First-principles data

orthorhombic TiTaO4 in Cmmm, orthorhombic
functional: r2SCAN
net magnetization: 0.13 μ_B/atom

tetragonal SrSnPb2 in P4/mmm, tetragonal, pressure: 1.5 GPa
functional: LDA
remark: doubtful
mean density of states in a window of roughly ±0.2 eV centred on EF: 0.376 states/eV per atom
average vF: 4.714 10⁵ m/s

trigonal Ge2SbGaTe5 in P3m1, trigonal, ε_biax = +1.5% in the (0001) plane, all other strains zero
functional: WC
mean density of states in a window of roughly ±0.2 eV centred on EF: 0.265 states/eV per atom

CuIn in R-3m, at 20 GPa
functional: PET-MAD-S 1.6 (machine-learned potential)
volume: 14.9 Å³/atom